| Compound | System | Method | Remark | Enthalpy of mixing from the two-dimensional end members Sc2SeTe2 and Sc2SeS2 of the same structure type [meV/atom] |
|---|---|---|---|---|
| S2Sc6Se3Te4 | 2D sheet | HSE03 | doubtful: it includes the strain energy of another functional's geometry | 27.23 |